First-principles data

1. tetragonal Ba₂Pt₃AgGe₄ (P4̄m2): DFT (r2SCAN) unscreened free-carrier plasma energy ħω_p 4.20 eV, lowest of the three principal unscreened plasma energies 3.02 eV, ħω of the lowest plasmon 12.46 eV, plasmonic FOM (−Re ε/Im ε) at 633 nm 0.67, solar absorptivity of the opaque material 40 %, visible light transmission (VLT) through a 10 nm film 39 %